MgO in No. 225, scandium substituting for magnesium next to boron substituting for magnesium, +1 charge state, S = 1/2, symmetry close to Cs
functional: HSE
sum of B atomic spin populations: 0.66 electrons
sum of Mg atomic spin populations: 0.05 electrons
sum of O atomic spin populations: 0.29 electrons
sum of Sc atomic spin populations: 0.00 electrons

beta-Ga2O3, silicon substituting for gallium next to nitrogen substituting for oxygen, charge 0, at a 4-fold site of O and a 4-fold site of Ga, Cs symmetry, local vibrational mode: the 2nd highest of 4
functional: HSE06 at r2SCAN's lattice
remark: its lab check passed, but had no case like this; may lie within the host's longitudinal optical band
harm. freq.: 850 1/cm

bare monoclinic HfO2(-111), Si atom (bonded to 4 O, and to O of the surface) of intact adsorbed Si(OEt)4, coverage 0.76 per nm²
functional: PBEsol ΔSCF on r2SCAN+rVV10 geometries
remark: not checked against measurements
core-level Si 2p3/2 binding-energy shift (relative to Si bonded to 4 O in gaseous Si(OEt)4): 0.67 eV

a-InGaO (In:Ga = 1:2), O atom (of a hydroxyl; neighbours Ga at 1.90 Å (which has 4 O), Ga at 1.95 Å (5 O); H at 1.002 Å; 1.0 Å from the defect) at interstitial H (charge +1; as a hydroxyl; nearest metals Ga at 2.2 Å, Ga at 2.4 Å, Ga at 2.5 Å, In at 2.9 Å and Ga at 3.3 Å)
functional: LAK on r2SCAN geometries
remark: such values missed their lab check; a learned potential made the glass; the sign means little, as η is near 1
¹⁷O quadrupole coupling constant (C_Q): -4.94 MHz
electric field gradient asymmetry parameter: 1

m-ZrO2 (001) slab in vacuum (P21/c, 6 cation layers), 2×1 supercell, non-passivated, 2 Y_Zr and 1 V_O in each 54 Å² cell, dopants placed in the outermost cation layer
functional: r2SCAN+rVV10
remark: not checked against measurements
average ECN of Y: 4.6
average bond length d_avg at the Y site: 2.213 Å
mean Y Bader charge: 2.20 e
d_min(Y–Y): 4.14 Å
min. V_O–Y spacing: 2.39 Å
average change in bond vectors far from the dopants: 0.05 Å

wurtzite AlN, zinc substituting for aluminum next to germanium substituting for aluminum, charge state 0
functional: r²SCAN
Bader atomic charge at a single N site (distance to defect centre: 1.2 Å): -1.99 e
Bader atomic charge at a single N site (distance to defect centre: 2.4 Å): -2.15 e
N Bader charge averaged over 2 atoms of the type with the lower signed value among 2 types 2.5 Å from the defect center: -2.25 e
Bader charge on a single N atom at 2.5 Å from the defect centre, the higher of 2 distinct values there: -2.15 e
Bader atomic charge at a single Al site (distance to defect centre: 2.7 Å): 2.41 e
Bader atomic charge at a single N site (distance to defect centre: 3.3 Å): -2.16 e

HfZrO4 in Pc, C on O's site next to F on O's site, polar orthorhombic phase, Hf and Zr in alternate (001) planes, charge 0, spin 1/2, on the O site with 1 Hf and 2 Zr at a mean 2.11 Å and the O site with 2 Hf and 2 Zr at a mean 2.19 Å, about C1 symmetry, nucleus: Hf with 6 O at 2.07 to 2.31 Å and 1 C at 2.26 Å, 2.26 Å from the atom with the most spin
functional: HSE
remark: this charge is never the stable one; the isotropic part lacks core polarization
smallest-magnitude principal value of the ¹⁷⁷Hf hyperfine tensor: 68.8 MHz
intermediate-magnitude principal value of the ¹⁷⁷Hf hyperfine tensor: 70.0 MHz
principal component of A(¹⁷⁷Hf) with the largest absolute value: 108 MHz

α-quartz GeO2 in No. 152, boron substituting for germanium, C2-symmetric defect with net charge -1
functional: r²SCAN
interatomic distance d_B–O from the defect B, averaged over 4 adjacent O atoms: 1.483 Å
total spin magnetic moment: 0 μB